Computed values

We ran RPBE//rev-vdW-DF2 on the reaction MoF6(g) + 2 (CH3)3CNH2(g) → Mo(s) + 2 CH3C(CH2)CH3(g) + N2(g) + 6 HF(g) (remark: this method missed its lab check, putting depositions too far uphill) and found that its electronic reaction energy is 3.45 eV, its reaction free energy with each gas at 1 bar (200 °C) is -1.21 eV, its reaction free energy with each gas at 1 bar (300 °C) is -2.09 eV and its reaction free energy with each gas at 1 bar (400 °C) is -2.97 eV.
We ran rev-vdW-DF2 on the reaction Ru(tmm)(CO)3(g) + 5/2 HCHO(g) → Ru(s) + 2 C2H4(g) + 11/2 CO(g) + 3/2 H2(g) (tmm: trimethylenemethane) (remark: this method missed its lab check, putting depositions too far uphill) and found that its electronic reaction energy is 3.73 eV, its reaction free energy with each gas at 1 bar (200 °C) is -0.57 eV, its reaction free energy with each gas at 1 bar (300 °C) is -1.36 eV and its reaction free energy with each gas at 1 bar (400 °C) is -2.14 eV.